DFT results

Q: What does r²SCAN give for TiVSi4 (Amm2, no. 38)?
A: The volume is 14 Å³/atom.